DFT results

perovskite superlattice with SrTiO3 and BaTiO3 layered parallel to the (110) plane, alternating layers 1 and 3 cation planes thick, mechanically free
functional: DFT-PBEsol
remark: not checked against measurements
relative energy ΔE referenced to 0.25 perovskite SrTiO3 and 0.75 perovskite BaTiO3: 14.3 meV per formula unit